Calculated properties

[DFT-PBEsol] RuAl (No. 221), randomly placed P atoms on Al sites, 2.8 per 100 lattice sites, or 6% of the Al sites: root-mean-square displacement of atoms from their ideal lattice positions = 0.06 Å, largest eigenvalue of the strain tensor relative to the volume-matched perfect crystal, in any cell, accurate to within 2 points = 0.2 %
[DFT-PBEsol] Cu (Fm-3m), randomly placed Rh atoms on Cu sites, 12.0 per 100 lattice sites: root-mean-square displacement of atoms from their ideal lattice positions = 0.04 Å, largest eigenvalue of the strain tensor relative to the volume-matched perfect crystal, in any cell, accurate to within 2 points = 0.2 %